{"compound": "α-Ga₂O₃ (R-3c) with a 6.25% Ge fraction on the Ga sublattice (2.6×10²¹ cm⁻³)", "system": "neutral dopants on a regular lattice, r2SCAN cell of the dopant-free crystal, SOC off", "method": "DFT (r2SCAN)", "remark": "not checked against measurements", "free-electron count per dopant": 1}
{"compound": "α-Ga₂O₃ (R-3c) with a 3.12% Ce fraction on the Ga sublattice (1.3×10²¹ cm⁻³)", "system": "neutral dopants on a regular lattice, r2SCAN cell of the dopant-free crystal, SOC off", "method": "LAK on r2SCAN geometries", "remark": "not checked against measurements; one dopant per cell can't show mixed charge states; dopant states pin the Fermi level, so the carrier count is an estimate", "free-electron count per dopant": 0.07}
{"compound": "cubic BN (F-43m) with Ge at 1.56% of the B positions and a dopant density of 1.3 × 10²¹ /cm³", "system": "neutral dopants on a regular lattice, r2SCAN cell of the dopant-free crystal, SOC off", "method": "TASK on r2SCAN geometries", "remark": "not checked against measurements", "free-electron count per dopant": 1}
{"compound": "2H-WSe2 (P63/mmc) with Br on 1% of the Se sites (3.2×10²⁰ cm⁻³)", "system": "bulk layered crystal, periodic array of neutral dopants, at the undoped r2SCAN+rVV10 lattice, no spin-orbit coupling", "method": "LAK on r2SCAN+rVV10 geometries", "remark": "not checked against measurements; one dopant per cell can't show mixed charge states", "free-electron count per dopant": 1}
{"compound": "Lu-substituted InGaZnO₄ (R3m, 11.1% of the Zn sublattice, 1.4×10²¹ cm⁻³)", "system": "host crystal with unmixed Ga and Zn layers at its undoped r2SCAN lattice constants, regularly spaced neutral dopants, without spin-orbit effects", "method": "HSE06 on r2SCAN geometries", "remark": "not checked against measurements", "free-electron count per dopant": 1, "calculated undoped host band gap [eV]": 2.995}
{"compound": "Si-doped InAlP₂ (P-4m2, 1.4×10²¹ cm⁻³, 12.5% of Al sites substituted)", "system": "ordered alloy, periodically repeated neutral dopants, lattice constants fixed at the undoped r2SCAN values, no SOC", "method": "TASK on r2SCAN geometries", "remark": "not checked against measurements", "free-electron count per dopant": 1}
{"compound": "CdS:Al (wurtzite, P6₃mc) with Al replacing 1.39% of the Cd atoms (2.8×10²⁰ cm⁻³)", "system": "regular array of uncharged dopant atoms, r2SCAN+rVV10-optimized cell of the undoped host, spin-orbit effects omitted", "method": "TASK on r2SCAN geometries", "remark": "not checked against measurements", "free-electron count per dopant": 1}
{"compound": "CdS:I (wurtzite, P6₃mc) with I replacing 2.78% of the S atoms (5.5×10²⁰ cm⁻³)", "system": "regular array of uncharged dopant atoms, r2SCAN+rVV10-optimized cell of the undoped host, spin-orbit effects omitted", "method": "TASK on r2SCAN geometries", "remark": "not checked against measurements", "free-electron count per dopant": 1}
{"compound": "CdS:Cl (wurtzite, P6₃mc) with Cl replacing 1.39% of the S atoms (2.8×10²⁰ cm⁻³)", "system": "regular array of uncharged dopant atoms, r2SCAN+rVV10-optimized cell of the undoped host, spin-orbit effects omitted", "method": "TASK on r2SCAN geometries", "remark": "not checked against measurements", "free-electron count per dopant": 1}
{"compound": "cubic BN (F-43m) with S on 6.25% of the N sites (5.3×10²¹ cm⁻³)", "system": "periodic array of neutral dopants, at the undoped r2SCAN lattice, no spin-orbit coupling", "method": "DFT (r2SCAN)", "remark": "not checked against measurements", "free-electron count per dopant": 1}
{"compound": "rutile GeO₂ (P42/mnm) doped with Cl on 1.04% of the O sites (7.5×10²⁰ cm⁻³)", "system": "neutral dopants on a regular lattice, r2SCAN cell of the dopant-free crystal, SOC off", "method": "DFT (r2SCAN)", "remark": "not checked against measurements", "free-electron count per dopant": 1}